Simulation summary

With CCSD(T)//ωB97X-D3(BJ), we obtain for the gas-phase ion-pair formation e⁻ + ZnMe(NMe2) → ZnMe⁺ + NMe2⁻ + e⁻ (remark: not checked against measurements) a thermochemical threshold E_th(0 K) of 9.92 eV.
With B2GP-PLYP-D3(BJ)//ωB97X-D3(BJ), we obtain for the gas-phase dissociative ionization e⁻ + MoCp(OH)2 → Mo(OH)2 + Cp⁺ + 2 e⁻ (remark: not checked against measurements; a ground state's spin is unsure) a thermochemical threshold E_th(0 K) of 11.84 eV.
Calculations on H-atom loss on electron ionization of gaseous CHF=CH (products: C2HF⁺ + H + 2 e⁻) (parent molecule: 2-fluorovinyl radical) with B2GP-PLYP-D3(BJ)//ωB97X-D3(BJ) (remark: not checked against measurements) yield a thermochemical threshold E_th(0 K) of 13.08 eV.
Calculations on the gas-phase dissociative electron attachment e⁻ + AsEt2 → AsEt + C2H5⁻ with CCSD(T)//ωB97X-D3(BJ) (remark: not checked against measurements) yield a thermochemical threshold E_th(0 K) of 2.62 eV.
Calculations on the gas-phase ion-pair formation e⁻ + GeMe3(dmae) → GeMe2(dmae)⁺ + CH3⁻ + e⁻ (dmae: 2-dimethylaminoethoxo) with ωB97M-V//ωB97X-D3(BJ) (remark: not checked against measurements) yield a thermochemical threshold E_th(0 K) of 7.73 eV.
Calculations on the gas-phase dissociative electron attachment e⁻ + tBuCHO → tBu⁻ + HCO (parent molecule: 2,2-dimethylpropanal) with r2SCAN-D4//ωB97X-D3(BJ) (remark: not checked against measurements) yield a thermochemical threshold E_th(0 K) of 3.30 eV.
With PBE0-D3(BJ)//ωB97X-D3(BJ), we obtain for the gas-phase dissociative electron attachment e⁻ + PhCHO → Ph⁻ + HCO (parent molecule: benzaldehyde) (remark: not checked against measurements) a thermochemical threshold E_th(0 K) of 3.26 eV.
With r2SCAN-D4//ωB97X-D3(BJ), we obtain for the gas-phase dissociative ionization e⁻ + TeMe(CF3) → Te(CF3) + CH3⁺ + 2 e⁻ (remark: not checked against measurements) a thermochemical threshold E_th(0 K) of 12.31 eV.
With B2GP-PLYP-D3(BJ)//ωB97X-D3(BJ), we obtain for the gas-phase dissociative electron attachment e⁻ + Ta(NtBu)(NMe2)3 → Ta(NtBu)(NMe2)2⁻ + NMe2 (remark: not checked against measurements) a thermochemical threshold E_th(0 K) of 3.58 eV.
Calculations on the dissociative (e,2e) reaction of gas-phase PH2I leading to neutral PH2 and the I⁺ ion with r2SCAN-D4//ωB97X-D3(BJ) (remark: not checked against measurements) yield a thermochemical threshold E_th(0 K) of 12.47 eV.
Calculations on the gas-phase DEA reaction InHCl + e⁻ → InCl + H⁻ with r2SCAN-D4//ωB97X-D3(BJ) (remark: not checked against measurements) yield a thermochemical threshold E_th(0 K) of 0.24 eV.
With PBE0-D3(BJ)//ωB97X-D3(BJ), we obtain for the gas-phase DEA reaction CH2FI + e⁻ → CHFI + H⁻ (remark: not checked against measurements) a thermochemical threshold E_th(0 K) of 3.45 eV.
With r2SCAN-D4//ωB97X-D3(BJ), we obtain for the gas-phase ion-pair formation e⁻ + WO(NMe2) → W(NMe2)⁺ + O⁻ + e⁻ (remark: not checked against measurements) a thermochemical threshold E_th(0 K) of 12.31 eV.
Calculations on the gas-phase DEA reaction HfCl3(OSiH3) + e⁻ → HfCl2(OSiH3) + Cl⁻ with ωB97M-V//ωB97X-D3(BJ) (remark: not checked against measurements) yield a thermochemical threshold E_th(0 K) of 1.71 eV.
With B2GP-PLYP-D3(BJ)//ωB97X-D3(BJ), we obtain for the gas-phase dissociative ionization e⁻ + RhCp(CNMe) → Rh(CNMe)⁺ + Cp + 2 e⁻ (CNMe: methyl isocyanide) (remark: not checked against measurements; a ground state's spin is unsure) a thermochemical threshold E_th(0 K) of 9.62 eV.
Calculations on the gas-phase dissociative electron attachment e⁻ + MoO2EtCl → MoO2Cl⁻ + C2H5 with CCSD(T)//ωB97X-D3(BJ) (remark: not checked against measurements; some of this molecule's thresholds have a large triples correction; a ground state's spin is unsure) yield a thermochemical threshold E_th(0 K) of 0.48 eV.
With B2GP-PLYP-D3(BJ)//ωB97X-D3(BJ), we obtain for the gas-phase DEA reaction P(O)H2 + e⁻ → PH2 + O⁻ (remark: not checked against measurements) a thermochemical threshold E_th(0 K) of 3.21 eV.
Calculations on the gas-phase dissociative electron attachment e⁻ + SiH3CH2SiH2Me → SiH2Me⁻ + CH2SiH3 (parent molecule: 1,3-disilabutane) with r2SCAN-D4//ωB97X-D3(BJ) (remark: not checked against measurements) yield a thermochemical threshold E_th(0 K) of 2.51 eV.
With B2GP-PLYP-D3(BJ)//ωB97X-D3(BJ), we obtain for dissociative ionization of gas-phase ZnI2 by electron impact to give ZnI⁺ + I + 2e⁻ (remark: not checked against measurements) a thermochemical threshold E_th(0 K) of 11.43 eV.
Calculations on the gas-phase dissociative electron attachment e⁻ + Ti(OEt)4 → Ti(OEt)3⁻ + OEt with ωB97M-V//ωB97X-D3(BJ) (remark: not checked against measurements; a structure keeps a stray imaginary mode) yield a thermochemical threshold E_th(0 K) of 3.73 eV.
With r2SCAN-D4//ωB97X-D3(BJ), we obtain for the gas-phase DEA reaction ReO2Br + e⁻ → ReO2 + Br⁻ (remark: not checked against measurements) a thermochemical threshold E_th(0 K) of 0.88 eV.
With ωB97M-V//ωB97X-D3(BJ), we obtain for the gas-phase dissociative electron attachment e⁻ + GeH(OMe)3 → GeH(OMe)2⁻ + OCH3 (remark: not checked against measurements) a thermochemical threshold E_th(0 K) of 1.67 eV.
With ωB97M-V//ωB97X-D3(BJ), we obtain for the gas-phase ion-pair formation e⁻ + Ga(allyl)3 → Ga(allyl)2⁺ + allyl⁻ + e⁻ (remark: not checked against measurements) a thermochemical threshold E_th(0 K) of 7.87 eV.
Calculations on the gas-phase ion-pair formation e⁻ + Se(NH2)(OiPr) → Se(OiPr)⁺ + NH2⁻ + e⁻ with CCSD(T)//ωB97X-D3(BJ) (remark: not checked against measurements) yield a thermochemical threshold E_th(0 K) of 10.26 eV.